Simulation summary

r²SCAN predicts that the Mn_Cu-H_i pair in Al₂Cu in #140 (θ phase, supercell of 96 sites, pair separation 1.60 Å, 3 common host neighbours, H coordinated by 3 Al) has a d_min(H-Al) of 1.83 Å.